First-principles data

When C12H16O2 (space group P2_1/c, no. 14) is calculated with hybrid DFT (HSE06), the theoretical direct band gap is 5.05 eV and the theoretical band gap with SOC is 5.03 eV.

We ran r2SCAN+rVV10 on Ba6Bi4O (space group P4/mnc) and found that its theoretical direct band gap is 0.22 eV and its theoretical band gap with SOC is 0.06 eV.

We ran hybrid DFT (HSE06) on CeCoO8Pa2 (space group P2/m, no. 10) and found that its theoretical direct band gap is 2.92 eV and its theoretical band gap with SOC is 2.79 eV.

When SSe (space group P2_12_12_1, no. 19) is calculated with hybrid DFT (HSE06), the theoretical direct band gap is 2.22 eV and the theoretical band gap with SOC is 2.08 eV.

When Cs2Ag2ThS4 (space group C2/m) is calculated with hybrid DFT (HSE06), the theoretical direct band gap is 2.34 eV, the theoretical band gap with SOC is 2.34 eV and the theoretical lowest direct bandgap including spin-orbit interaction is 2.34 eV.

When AuCr2HS4 (space group P-6m2, no. 187) is calculated with hybrid DFT (HSE06), the theoretical direct band gap is 2.96 eV and the theoretical band gap with SOC is 2.11 eV.

When KIn5S8 (space group C2/m) is calculated with hybrid DFT (HSE06), the theoretical direct band gap is 2.40 eV and the theoretical band gap with SOC is 2.33 eV.

We ran hybrid DFT (HSE06) on Cl6PaPb (space group P-31c, no. 163) and found that its theoretical direct band gap is 3.15 eV.